Crystal; Space group; Functional; Result
Mn2O5Sr2; Pbam; DFT-r2SCAN; "volumetric mass density 5.40 g/cm³; formation energy with respect to competing phases -26 meV atom⁻¹; energy of cohesion 5.32 eV per atom"
AlSi7Ti4; I-4m2; DFT-r2SCAN; "volumetric mass density 4.00 g/cm³; formation energy with respect to competing phases -10 meV atom⁻¹; energy of cohesion 5.14 eV per atom; electronic DOS g(EF) 0.27 per eV per atom"
Ba4FeNbO8; P2_1/c; r2SCAN+U; "volumetric mass density 5.81 g/cm³; formation energy with respect to competing phases -17 meV atom⁻¹"
Ti3Zn; Pm-3m; DFT-r2SCAN; "volumetric mass density 5.38 g/cm³; formation energy with respect to competing phases 22 meV atom⁻¹; energy of cohesion 3.99 eV per atom; electronic DOS g(EF) 0.91 per eV per atom"
As2SSe2; C2/m; rev-vdW-DF2; "volumetric mass density 4.91 g/cm³; formation energy with respect to competing phases 19 meV atom⁻¹"
Zn2V3O8; P63mc; r2SCAN+U; "volumetric mass density 4.99 g/cm³; formation energy with respect to competing phases 35 meV atom⁻¹"
AgCdInS3; Cm; r2SCAN+rVV10; "volumetric mass density 4.86 g/cm³; formation energy with respect to competing phases 20 meV atom⁻¹; energy of cohesion 3.34 eV per atom"
BaCaFe4O7; Pna21; r2SCAN+U; "volumetric mass density 4.68 g/cm³; formation energy with respect to competing phases 21 meV atom⁻¹"